Compound & System & Theory & Remark & Result \\
\hline
gas-phase electron-impact dissociative ionization e + TiOCl → TiCl⁺ + O + 2e & - & PBE0-D3(BJ)//ωB97X-D3(BJ) & not checked against measurements & thermochemical threshold energy at 0 K 13.80 eV \\
atomic Cl adsorbed on Si/Ti-terminated C54-TiSi2(131) (axes a < b < c) & - & detailed balance with unit sticking on optB88-vdW//rev-vdW-DF2 & the same calculation in rev-vdW-DF2 missed its lab check on binding energies & log10 of the desorption rate constant in s⁻¹ (200 °C) -31.5; log10 of the desorption rate constant in s⁻¹ (300 °C) -23.6; log10 of the desorption rate constant in s⁻¹ (400 °C) -18.1 \\
amorphous SiO$_2$ with a free OH surface concentration of 1.4 × 10¹⁴ cm⁻² & one impact of a neutral 50 eV Ar atom, incident at 75° from the normal, on a line that passes 1.57 Å from O 0.6 Å below the top and 1.87 Å from O 0.4 Å below the top, slab at 0 K, depths below the host's highest atom, negative above it & r2SCAN molecular dynamics & one trajectory, not a mean; a learned potential made the glass & gain in potential energy (at 118.8 fs) 4.61 eV; gain in potential energy (at 160.1 fs) 4.17 eV \\
polar o-phase (Pca21) HfO$_2$ (011) film with 12 layers of metal ions and vacuum on both sides & polar c axis, 37 Å² surface cell with 3 H$_2$O adsorbed per face and 1 H⁺ moved from the P+ face to the P− face & r2SCAN on r2SCAN+rVV10 geometries & not checked against measurements; some molecules are loosely bound and turn easily; sensitive to the arrangement of H & vacuum level at the polarization's positive face minus that at its negative face 0.08 eV \\
a-Si$_3$N$_4$ with 4.3 NH$_2$/nm² and 4.3 NH/nm² & Mo(CO)6 adsorbed on a full inhibitor layer of butanal (bound by butanal → C4H8O*; 0.9 per nm²), A = 1.16 nm² per cell & r2SCAN+rVV10 & one patch of a glass that a learned potential made; the slab has a lower form & shortest distance from the molecule's O to the surface's H 2.31 Å; height of the precursor's Mo above the undisturbed layer's top heavy atom -1.5 Å; net Bader charge of the adsorbed molecule -0.03 e \\
the reaction CH2CCH* → CHCCH* + H* on Mo(321) & - & RPBE//rev-vdW-DF2 & not checked against measurements & reaction energy (each species adsorbed separately) -0.42 eV \\
clean (100) surface of TiN & C atom (bonded to 3 H and C) of intact adsorbed EtI, adsorption density 0.86 nm⁻² & PBEsol ΔSCF on r2SCAN+rVV10 geometries & its lab check passed, but had no case like this & core-level C 1s binding energy (from the Fermi level, calibrated to one measured line) 286.11 eV \\
clean (0001) surface of ruthenium & band of the up-and-down vibration of H bonded to three Ru (one mode per cell) at the reacting site before the step NMe2* + H* → HNMe2 (earlier: HNMe2 dissociates at a bond to H), in-plane cell area of 1.0 nm² & rev-vdW-DF2 & such values missed their lab check in r2SCAN+rVV10 & harmonic wavenumber 1105 cm-1 \\
CH4 adsorbed on bare InP(110) & coverage 0.68 per nm², intact & r2SCAN+rVV10 & - & net Bader charge on the adsorbate -0.01 e; vacuum level shift on adsorption -0.14 eV \\
gas-phase reaction SiH$_3$N(CH$_3$)$_2$ + N$_2$H$_4$ → SiH$_3$NHNH$_2$ + HN(CH$_3$)$_2$ & - & PW6B95-D3(BJ)//ωB97X-D3(BJ) & - & reaction enthalpy at 298 K 1.6 kJ/mol \\
initially bare NiSi(010), in the setting Pnma, whose b is the shortest axis, after adsorbing 3.5 I per nm² & 1.13 nm² cell & r2SCAN+rVV10 & a rebuilt layer, which a real surface needn't reach; from a provisional projection; the starting surface has a lower form & mean ICOHP of the intact back bonds to Ni, Si before the modification (surface Si bonded to 1 I of the added atoms) -2.38 eV; mean ICOHP of the intact back bonds to Ni, Si after the modification (surface Si bonded to 1 I of the added atoms) -2.26 eV \\
amorphous InGaZnO$_4$ with a low mass density of 5.53 g cm⁻³ & O atom (bonded to 3 In and 1 Ga; to 3 In without the defect; 3.04 Å from the defect) at an O vacancy holding one H (charge +1; as H on metal; the missing O was bonded to 3 Ga and 1 Zn; nearest metals Ga at 2.1 Å, Zn at 2.2 Å, Ga at 2.4 Å, Ga at 2.5 Å and Ga at 3.1 Å) & r²SCAN & not checked against measurements; a learned potential made the glass; the structure isn't a minimum in HSE06; without the cell's charged background, about 0.2 eV higher per unit of positive charge; with the core hole its sign may differ & initial-state O 1s binding-energy shift (relative to its element's mean in the defect-free film) 0.43 eV; initial-state O 1s binding-energy shift (relative to the same atom without the defect) 0.53 eV \\
CH2OH adsorbed on Si/Ti-terminated Ti5Si3(0001) & - & rev-vdW-DF2 & the program warned about an electronic state & shortest bond from adsorbate C to surface Ti 2.32 Å; shortest bond from adsorbate O to surface Ti 2.11 Å; longest C-H bond length within the adsorbate 1.13 Å; C-O bond length within the adsorbate 1.50 Å; O-H bond length within the adsorbate 0.98 Å \\
(N$_2$)_i in a-InZnO (In:Zn = 1:5) & at a site beside a void where it rests at charge 0 as an N2 molecule, with N bonded to Zn at 2.46 Å, and N bonded to Zn at 2.18 Å, Fermi level at the conduction band minimum, against N2 gas & r²SCAN & a learned potential made the glass; not checked against measurements; without dispersion; one site in one model; includes a lasting rearrangement of the glass & formation energy (charge 0) 1.47 eV \\
dangling-bond center As2O≡In• near the interface between HfO$_2$ and an In-terminated InAs(001) substrate & 0.3 Å into the InAs from interface 1, the upper cation-terminated (001) face of InAs against HfO2, total charge 0, reaction: In-H → bare In + H in a nearby bond & HSE06 + transition-state theory with a kT/h prefactor & one path at one site in one model; the bonds that change differ from those named; not checked against measurements & log10 of the zero-point-corrected forward rate per second (at 125 °C) -5.0; log10 of the zero-point-corrected forward rate per second (at 400 °C) 2.6; log10 of the zero-point-corrected reverse rate per second (at 125 °C) 10.1; log10 of the zero-point-corrected reverse rate per second (at 400 °C) 11.5 \\
gaseous CrOBr3 & name: tribromooxochromium & binary-encounter-Bethe (BEB) theory on Hartree-Fock orbitals with an ωB97M-V threshold & not checked against measurements; its ionization threshold is unsure; Hartree-Fock's electronic state may differ from DFT's & total electron-impact ionization cross section at 12 eV 0.250 Å²; total electron-impact ionization cross section at 15 eV 2.23 Å²; total electron-impact ionization cross section at 20 eV 5.84 Å²; total electron-impact ionization cross section at 30 eV 10.4 Å²; total electron-impact ionization cross section at 50 eV 14.0 Å²; total electron-impact ionization cross section at 70 eV 14.7 Å² \\
bare (0001) surface of α-Al$_2$O$_3$ & reaction MoCl5 → MoCl4* + Cl* (dissociative adsorption), A = 1.37 nm² per surface cell & HSE06-D3(BJ)//r2SCAN+rVV10 & r2SCAN+rVV10 missed its lab check on barriers; a lower path may exist; the saddle covers only part of the step & activation barrier (from the start of the path) 0.30 eV; transition-state energy (relative to the separated reactants) -2.95 eV \\
hexagonal GaN & interstitial O atom (O$_{\mathrm{i}}$), q = 0, point group Cs & HSE06 at r2SCAN's lattice & - & bond length O-N (at the defect) 1.435 Å \\
splitting of Al(CH$_3$)$_2$Cl* into co-products Al(CH$_3$)Cl* and CH$_3$* on the (111) face of rhodium & - & RPBE//rev-vdW-DF2 & it probably has a faster way to split & activation barrier from the adsorbed reactant 0.04 eV; energy of the transition state relative to the gas-phase reactant -0.62 eV \\
free pair of neutral rhodium atoms & lowest-energy state found, with respect to the isolated atoms & scalar-relativistic ωB97M-V & not checked against measurements & interaction energy (0.35 Å apart) 8104.5 eV; interaction energy (0.4 Å apart) 5553.9 eV; interaction energy (0.45 Å apart) 3945.2 eV; interaction energy (0.5 Å apart) 2900.7 eV; interaction energy (0.6 Å apart) 1654.2 eV; interaction energy (0.7 Å apart) 959.7 eV \\
GB diffusion of As in the Σ5 (310)[001] symmetric tilt GB of fcc Cu & - & RPBE & the same calculation in r2SCAN missed its lab check & migration barrier of the pair of substitutional As and a vacancy on Cu sites (along [001]) 0.56 eV; migration barrier of the pair of substitutional As and a vacancy on Cu sites (along [1-30]) 0.82 eV; migration barrier of the As interstitial or interstitialcy (along [001]) 0.44 eV; migration barrier of the As interstitial or interstitialcy (along [1-30]) 0.74 eV \\
IrCp(CO)2 adsorbed on Ir(211) & - & detailed balance with unit sticking on r2SCAN+rVV10//rev-vdW-DF2 & the same calculation in rev-vdW-DF2 missed its lab check on binding energies; a pose with a barely broken bond is lower; some starts fell apart, so it may be short-lived & log10 of the desorption rate constant in s⁻¹ (200 °C) -39.6; log10 of the desorption rate constant in s⁻¹ (300 °C) -29.3; log10 of the desorption rate constant in s⁻¹ (400 °C) -22.2 \\
atomic F adlayer on Al-terminated Al$_3$Ta(110) & in-plane cell area 1.4 nm² & RPBE//rev-vdW-DF2 & not checked against measurements; the surface itself rearranges; lies above a mixture of thinner and denser layers in rev-vdW-DF2; may be far too high, as forms that rebuild the surface were set aside & mean formation energy per adsorbate (12.9 per nm², against F2(g)) -3.98 eV \\
decomposition of chemisorbed or physisorbed CCHCHCHC to surface-bound CCHCHCC and H on Al/Ni-terminated NiAl(110) & - & r2SCAN+rVV10//rev-vdW-DF2 & not checked against measurements & reaction energy (each species adsorbed separately) 0.68 eV \\